First-principles data

Ta3NbW2Re4 in I4/mmm, (103) surface by DFT (r2SCAN) → surface energy 3.68 J/m2
YHf2GaN in Cmcm, (001) surface by DFT (r2SCAN) → surface energy 1.58 J/m2
BSBr(100) surface in Pca21, No. 29 by r²SCAN+rVV10 → surface energy 0.23 J/m2
Al2GaZr(112) surface in I4/mmm, No. 139 by DFT (r2SCAN) → surface energy 1.51 J/m2
RuSi2(110) surface in C2/m, No. 12 by DFT (r2SCAN) → surface energy 1.72 J/m2
CaAl2O4 in Pmmn, (101) surface by DFT (r2SCAN) → surface energy 1.44 J/m2
Cu3SbTe4(101) surface in I-42m, No. 121 by r²SCAN+rVV10 → surface energy 0.47 J/m2
BeBaSi(10-12) surface in P63/mmc, No. 194 by r²SCAN+rVV10 → surface energy 0.83 J/m2